Simulation summary

formula, symmetry, case, theory, remark, result, experimental value
TaTe2, P-6m2, -, OFR2, -, "near-Fermi-level density of states (DOS, window half-width ≈ 0.4 eV) 0.725 states/eV per atom", -
cubic PtGaTa6, Pm-3, -, vdW-DF-cx, -, "near-Fermi-level density of states (DOS, window half-width ≈ 0.4 eV) 1.098 states/eV per atom", -
trigonal ordered Ta0.5Nb0.5S2, P3m1, superlattice with a 2 + 2 repeat, HSE06+D3(BJ), -, "near-Fermi-level density of states (DOS, window half-width ≈ 0.4 eV) 0.433 states/eV per atom", -
orthorhombic NiNbGe, Pnma, -, optB88-vdW, -, "near-Fermi-level density of states (DOS, window half-width ≈ 0.4 eV) 0.625 states/eV per atom", -
tetragonal Pb2AgMgLa4, P4/mmm, superlattice with a 3 + 3 repeat, DFT (PBEsol), -, "near-Fermi-level density of states (DOS, window half-width ≈ 0.4 eV) 0.893 states/eV per atom", -
TiRhCu2Ni2, Imm2, 1 + 1 superlattice, DFT (r2SCAN), "doubtful: the average over energy may be far from the value at the Fermi level itself, and can even change the other way", "near-Fermi-level density of states (DOS, window half-width ≈ 0.4 eV) 0.870 states/eV per atom", -
tetragonal BiCu2Ca2Sb, P-4m2, superlattice with a 1 + 1 repeat, r2SCAN+D4, -, "near-Fermi-level density of states (DOS, window half-width ≈ 0.4 eV) 0.061 states/eV per atom", -
IrGe, Pnma, -, HISS+SOC, -, "near-Fermi-level density of states (DOS, window half-width ≈ 0.4 eV) 0.396 states/eV per atom", -
CoNiGa2, P4/mmm, 4 + 4 superlattice, WC, -, "near-Fermi-level density of states (DOS, window half-width ≈ 0.4 eV) 0.540 states/eV per atom", -
YPdAsP, P4/nmm, -, MS1, -, "near-Fermi-level density of states (DOS, window half-width ≈ 0.4 eV) 0.658 states/eV per atom", -
tetragonal Rh4La2Si4ON, P4/mmm, superlattice with a 1 + 1 repeat, optB88-vdW, -, "near-Fermi-level density of states (DOS, window half-width ≈ 0.4 eV) 0.410 states/eV per atom", -
tetragonal Bi2InSr, P4/mmm, -, DFT (r2SCAN), -, "near-Fermi-level density of states (DOS, window half-width ≈ 0.4 eV) 0.395 states/eV per atom", -
hexagonal In2CuAg, P-6m2, -, DFT (r2SCAN), -, "near-Fermi-level density of states (DOS, window half-width ≈ 0.4 eV) 0.313 states/eV per atom", -
trigonal Cu2LuGdSi2, P-3m1, superlattice with a 1 + 1 repeat, PBEsol+SOC, -, "near-Fermi-level density of states (DOS, window half-width ≈ 0.4 eV) 0.456 states/eV per atom; highest spin magnetic moment among all atomic sites 6.774 μB; max. abs. orbital moment on a single atom 0.037 μB", -
tetragonal RhIrCr2Nb4, P4/mmm, superlattice with a 2 + 2 repeat, DFT (PBEsol), -, "near-Fermi-level density of states (DOS, window half-width ≈ 0.4 eV) 0.784 states/eV per atom", -
SrZnIn2Sn, I4mm, -, hybrid DFT (HSE06), -, "near-Fermi-level density of states (DOS, window half-width ≈ 0.4 eV) 0.236 states/eV per atom", -
hexagonal GaPd2Zr, P6_3/mmc, -, SCAN, -, "near-Fermi-level density of states (DOS, window half-width ≈ 0.4 eV) 0.482 states/eV per atom", -
MnP-type PdSi, -, -, SCAN, -, "near-Fermi-level density of states (DOS, window half-width ≈ 0.4 eV) 0.256 states/eV per atom", -
trigonal ordered Ta0.5Nb0.5Te2, P3m1, superlattice with a 2 + 2 repeat, r2SCAN+D3(BJ), -, "near-Fermi-level density of states (DOS, window half-width ≈ 0.4 eV) 0.722 states/eV per atom", -
orthorhombic RuNiNb2, Pmma, superlattice with a 4 + 4 repeat, SG4, -, "near-Fermi-level density of states (DOS, window half-width ≈ 0.4 eV) 1.034 states/eV per atom", -
La2CuAuIn2Ga4, Pmm2, 2 + 2 superlattice, DFT (PBEsol), -, "near-Fermi-level density of states (DOS, window half-width ≈ 0.4 eV) 0.309 states/eV per atom", -
trigonal Ni2MgSrSi2, P-3m1, -, LAK, -, "near-Fermi-level density of states (DOS, window half-width ≈ 0.4 eV) 0.435 states/eV per atom", -
trigonal SnInAu2Ag4, P3m1, superlattice with a 1 + 1 repeat, PBEsol+D3(BJ), -, "near-Fermi-level density of states (DOS, window half-width ≈ 0.4 eV) 0.296 states/eV per atom", -
tetragonal SnCo2Mn, P4/mmm, -, HSE03, -, "near-Fermi-level density of states (DOS, window half-width ≈ 0.4 eV) 0.471 states/eV per atom; spin polarization P close to the Fermi level -43.34 %; highest spin magnetic moment among all atomic sites 4.040 μB", "SnCo2Mn (L2_1, Fm-3m): ordered moment 3.6 μB (for Mn)"
Nb2MoRu4Ag, P4/mmm, -, DFT (LDA), -, "near-Fermi-level density of states (DOS, window half-width ≈ 0.4 eV) 0.827 states/eV per atom", -
tetragonal In2Rh, P4/mmm, -, hybrid DFT (HSE06), -, "near-Fermi-level density of states (DOS, window half-width ≈ 0.4 eV) 0.381 states/eV per atom", -
monoclinic RuSiTe4, P2_1/c, superlattice with a 1 + 1 repeat, DFT (r2SCAN), -, "near-Fermi-level density of states (DOS, window half-width ≈ 0.4 eV) 0.378 states/eV per atom", -
cubic IrCoLiSi, F-43m, superlattice with a 1 + 1 repeat, DFT (r2SCAN), -, "near-Fermi-level density of states (DOS, window half-width ≈ 0.4 eV) 0.403 states/eV per atom; G_Hill 125.2 GPa; VRH-averaged elastic modulus E 315.6 GPa; Poisson's ratio νH in the Hill approximation 0.260; longitudinal wave velocity of the polycrystalline aggregate 5.994 km/s; polycrystalline transverse sound velocity 3.413 km/s", -
hexagonal LuSe, P6_3/mmc, -, MS-PBEl, -, "near-Fermi-level density of states (DOS, window half-width ≈ 0.4 eV) 0.338 states/eV per atom", -
monoclinic ordered Nb2Te2Se0.5S0.5, Cm, superlattice with a 1 + 1 repeat, GAM, -, "near-Fermi-level density of states (DOS, window half-width ≈ 0.4 eV) 0.404 states/eV per atom", -
tetragonal SnIn, P4/nmm, superlattice with a 2 + 2 repeat, hybrid DFT (HSE06), -, "near-Fermi-level density of states (DOS, window half-width ≈ 0.4 eV) 0.418 states/eV per atom", -
BaCa2Mg, P4mm, -, OFR2, -, "near-Fermi-level density of states (DOS, window half-width ≈ 0.4 eV) 1.106 states/eV per atom", -